{"compound": "Ti2TeSe6", "space_group": "C2/m", "system": "hole carriers", "method": "HSE06+SOC", "maximum S²σ/τ at 300 K [×10¹⁰ W/(m K² s)]": 3.8, "maximum S²σ/τ at 600 K [×10¹⁰ W/(m K² s)]": 11, "maximum S²σ/τ at 900 K [×10¹⁰ W/(m K² s)]": 21}
{"compound": "V2WO8", "space_group": "Cm", "system": "hole carriers", "method": "r2SCAN+SOC", "maximum S²σ/τ at 300 K [×10¹⁰ W/(m K² s)]": 11, "maximum S²σ/τ at 600 K [×10¹⁰ W/(m K² s)]": 28, "maximum S²σ/τ at 900 K [×10¹⁰ W/(m K² s)]": 42}